Computed values

## As$_4$HgIn$_4$Se (No. 160), Mg dopant on an In site, site 3a at 0 0 0.6
r2SCAN+rVV10 with HSE06 band edges results
transition level above valence band (0/-1): 0.03 eV
transition level below conduction band (0/-1): 0.27 eV

## MnPd7 (Cmmm), (110) surface, ending in half a plane of Pd over Pd, Pd, Pd and Mn
r2SCAN results
tensile surface stress averaged over directions: 1.5 N/m

## magnesium zinc selenide MgZnSe$_2$ (No. 122), Li dopant on a Zn site
r2SCAN+rVV10 with HSE06 band edges results
remark: further charges may be stable
unpaired electrons (charge 0): 1
unpaired electrons (charge -1): 0.00

## La-Y-Ni compound La$_2$Y$_3$Ni$_2$ (No. 12), (001) face, top layer a half-occupied layer of Y, then La
r2SCAN results
tensile surface stress averaged over directions: 0.7 N/m

## AgPb4O4Cl (P4/n), (110) surface, ending in Pb over O
r2SCAN+rVV10 results
outer atoms move out from slab middle (Pb): -0.32 Å

## strontium bismuth oxide SrBi$_2$O$_6$ (No. 162), Bi self-interstitial, in equilibrium with the phases into which the crystal would decompose
r2SCAN with HSE06 band edges results
remark: further charges may be stable
formation energy with Fermi level at valence band top (charge +3): -3.63 eV
formation energy with Fermi level at valence band top (charge +2): -1.60 eV
formation energy with Fermi level at valence band top (charge +1): 0.52 eV
formation energy with Fermi level at valence band top (charge 0): 3.23 eV

## Ag$_2$GeSTe$_2$ (No. 36), N dopant on a Te site
r2SCAN+rVV10 with HSE06 band edges results
transition level above valence band (0/-1): 0.05 eV
transition level below conduction band (0/-1): 0.63 eV

## V-Mn compound V$_{10}$Mn (No. 12), (20$\bar{1}$) face, top layer V, then V, V, V, V and Mn
r2SCAN results
work function: 3.87 eV

## MgNb2O6 (Pbcn), Mg vacancy
r2SCAN with HSE06 band edges results
remark: further charges may be stable
zero phonon line (electron capture at charge +1): 3.77 eV
relaxation energy (electron capture at charge +1): 1.36 eV
mean phonon energy (electron capture at charge +1): 75 meV
lower bound on the Huang Rhys factor (electron capture at charge +1): 18.0
classical barrier to nonradiative capture (electron capture at charge +1): 1.07 eV
emission peak if radiative (electron capture at charge +1): 2.41 eV

## 4H-carborundum (No. 186), vacancy-P pair (V$_\text{Si}$–P$_\text{Si}$)
HSE06 results
remark: P_Si–v_Si can rearrange into a lower defect; another spin is within 0.1 eV
net spin moment (charge 0): 3 μB

## strontium chromium tantalum oxide Sr$_2$CrTaO$_6$ (No. 225), (100) face, top layer Sr$_2$O$_2$, then CrTaO$_4$, from the bulk band edges
r2SCAN+U results
electron affinity: 0.79 eV

## CsSbH2Cl8 (P-1), interstitial Sb, in equilibrium with the phases into which the crystal would decompose
r2SCAN+rVV10 with HSE06 band edges results
remark: further charges may be stable
formation energy with Fermi level in mid gap: 1.23 eV

## CaGe$_4$O$_9$ (No. 5), O self-interstitial, in the growth that favours it most
r2SCAN with HSE06 band edges results
formation energy with Fermi level at valence band top (charge +2): 0.26 eV
formation energy with Fermi level at valence band top (charge +1): 0.61 eV
formation energy with Fermi level at valence band top (charge 0): 2.72 eV
formation energy with Fermi level at valence band top (charge -1): 5.68 eV
formation energy with Fermi level at valence band top (charge -2): 7.83 eV

## B$_2$BaSe$_4$ (No. 66), interstitial H atom
r2SCAN+rVV10 with HSE06 band edges results
transition level above valence band (+1/0): 1.08 eV
transition level below conduction band (+1/0): 1.46 eV
transition level above valence band (0/-1): 1.17 eV
transition level below conduction band (0/-1): 1.37 eV

## monoclinic hafnium dioxide, W-Ca pair (W$_\text{Hf}$–Ca$_\text{Hf}$)
PBE0 results
binding energy (positive if they attract) (Ca_Hf(-2) + W_Hf(+2) → Ca_Hf–W_Hf(0)): 1.22 eV
binding energy (positive if they attract) (Ca_Hf(-2) + W_Hf(+1) → Ca_Hf–W_Hf(-1)): 0.68 eV
binding energy (positive if they attract) (Ca_Hf(-2) + W_Hf(0) → Ca_Hf–W_Hf(-2)): 0.16 eV
binding energy (positive if they attract) (Ca_Hf(-2) + W_Hf(-1) → Ca_Hf–W_Hf(-3)): -0.32 eV

## wurtzite-stannite copper cadmium germanium sulfide(010) surface (No. 31), top layer 2 S, then 2 Cu, from the bulk band edges
r2SCAN results
ionization energy: 5.19 eV